Simulation summary

PBEsol run on LiMgFeO3 [C2], neutral Li vacancy, 36-atom cell finished: net magnetic moment of the simulation cell (spin only) = 1 μB, maximum atom-resolved spin moment = 3.725 μB